Task: estimate the GGA-PBE result for a two-dimensional (2D) nanosheet of Ge₂HSi₂ (outermost H replaced by Br).
Answer: electron affinity (EA) 4.90 eV